formula  space group  case  functional  remark  E_f [eV]
Ta3NbMoS10  R3m, no. 160  neutral S vacancy (site 6 of 10), 45-atom cell, from the pure elements  PET-OMat-S (machine-learned potential)  doubtful: it includes the strain energy of another functional's geometry  3.03
CdZn5Te6  R3, no. 146  neutral Te vacancy (site 1 of 4), 24-atom cell, from the pure elements  LDA  doubtful: it includes the strain energy of another functional's geometry  3.08
PtSeTe  P3m1, no. 156  neutral Se vacancy (site 4 of 4), 36-atom cell, from the pure elements  r2SCAN+rVV10  -  1.91
Sc2Zr3Zn2  R3m  neutral Zn vacancy (next to 4 Sc, 3 Zn and 4 Zr), 28-atom cell, from the pure elements  HSE06  doubtful: it includes the strain energy of another functional's geometry  1.95